Compound & Symmetry & Case & Functional & Remark & Result \\
\hline
CaF$_2$ & Fm$\bar{3}$m & vanadium interstitial defect, in the lowest form on its migration path & HSE06 & depends on the cell's size; not checked against measurements & V$_{rel}$ (q = +2, E$_F$ = VBM) 22.2 Å3; Ω$_{rel}$ for q = +2 with E$_F$ at the conduction-band minimum 46.5 Å3 \\
Re_6 cluster adsorbed on a freestanding MoS$_2$ monolayer with a top-side S vacancy concentration of 1/16 & - & lowest form found, unreacted with the surface & r²SCAN+rVV10 & this method missed its lab check; each separated part has a vacancy of its own & binding energy per atom relative to isolated adatoms (positive = bound) 0.62 eV \\
monoclinic ZrO$_2$ & P2$_1$/c & substitutional strontium on the zirconium site neighboring substitutional nitrogen on the oxygen site (Sr$_{Zr}$–N$_{O}$), charge +2, spin 1/2, on the O site with 3 Zr at a mean 2.09 Å, about C1 symmetry, nucleus: O with 1 N at 1.34 Å and 3 Zr at 2.29 to 2.61 Å, 1.34 Å from the atom with the most spin & HSE06 & - & atomic p spin population ρ$_p$ (PAW sphere) 0.137 electrons \\
transition-state structure for F diffusing into TiSi(210) (Si/Ti termination) & - & axes b < c < a, 1.0 F atoms/nm², between its most stable site up to 2.15 Å deep and that 2.15 to 4.3 Å deep & rev-vdW-DF2 & the saddle leads to a state with a displaced host atom & F vibrational frequency (lower of two transverse modes, frozen lattice) 414 1/cm; F local vibrational mode (LVM) frequency, higher of two normal to the migration path, host frozen 454 1/cm \\
La on Si's site near the interface of SiO2 on the polar faces of 4H-SiC & - & 3.0 Å into the amorphous SiO2 from interface 2, the C face, (000-1), of 4H-SiC against SiO2, at a site bonded to 1 C + 3 O & HSE06 & one site in one model & net magnetic moment (spin only) in charge state +1 0.00 Bohr magnetons; distance from the La atom to its nearest bonded neighbor, O, in the +1 charge state 2.079 Å; atomic charge of La in the intrinsic atomic orbital basis, charge state +1 1.32 e \\
amorphous SiC:H dielectric whose H atomic fraction is 42% (represented by Si$_{40}$C$_{44}$H$_{60}$) & - & reaction Si-C + CH3OH → Si-OCH3 + H-C of one molecule with one Si-C bond, at one 1.88 Å bond picked for a low transition state, with the attacked Si bonded to 4 C, and the leaving C to 4 Si at angles of 85°, 119° and 137° to the bond & r²SCAN+rVV10 & the glass is a bond-switching model; other bonds change too; the attacked bond doesn't fully break & ZPE correction to the TS energy (relative to the gas-phase molecule and the empty glass) -0.10 eV; ZPE correction to ΔE$_{rxn}$ (relative to the separated gas molecule and glass) 0.00 eV \\
α-cristobalite SiO$_2$(101) surface with 4.9 single silanol groups per nm² & - & band of the Si-O stretch of O bonded to Ru and Si (mixed with the motion of the slab's own bonds; one mode per cell) at the reacting site after the step O-H* + Ru(EtCp)(dmpd) → O-Ru(dmpd)* + EtCpH (dmpd = 2,4-dimethylpentadienyl), 1.6 nm² cell & rev-vdW-DF2 & such values missed their lab check in r2SCAN+rVV10; the product may have lower forms & harmonic vibrational wavenumber ν̃ 1042 1/cm \\
C & Fd-3m & Y on C's site, charge 0, spin 1/2, about Cs symmetry, nucleus: C with 4 C at 1.50 to 1.56 Å, 2.16 Å from the atom with the most spin, mean of 2 alike & HSE06 & - & ¹³C hyperfine A-tensor eigenvalue closest to zero 7.05 MHz; ¹³C hyperfine tensor eigenvalue with the second-largest absolute value 7.17 MHz; principal ¹³C hyperfine coupling constant of largest magnitude 11.7 MHz; core contribution to A$_{iso}$(¹³C) -0.75 MHz \\
cubic InP & F$\bar{4}$3m & substitutional platinum on the indium site (Pt$_{In}$), net spin 3 μB at charge 0 and 2 μB at charge -1 & HISS + one-dimensional multiphonon theory with HSE06 coupling & the spin is unsure; from an extrapolated curve; other routes probably dominate; such values missed their lab check badly, and real capture can be far faster & direct MPE hole capture cross section at 300 K (initial charge -1) 2.4e-20 cm² \\
Cl-loss channel forming ZrCl$_2$(NCO)⁻ in DEA to gaseous ZrCl$_3$(NCO) & - & - & CCSD(T)//ωB97X-D3(BJ) & not checked against measurements; a ground state's spin is unsure & minimum energy thermochemically required for the reaction at 0 K 3.48 eV \\
OsAl & Pm$\bar{3}$m & - & r²SCAN & not checked against measurements & area-normalized bulk ballistic conductance G$_{bal}$/A along [1$\bar{1}$0] at 300 K 1.36 ×10¹⁵ S/m² \\
vacancy-compensated Ca-doped Pca2₁ Hf$_{0.75}$Zr$_{0.25}$O$_2$, Ca on 6.25% of cation sites and vacancies on 3.12% of O sites & - & stress-free, one quasi-random Hf23Zr7Ca2O62 cell & r²SCAN+rVV10 & - & effective coordination number (ECN) of O 3.4; average bond distance of O to its bonded neighbors 2.132 Å \\